Computed values

phonons alone in r2SCAN, at 300 K gives zirconium diarsenide (P4/nmm, #129) a mean free path of electrons at 300 K in r2SCAN of 7.0 nm.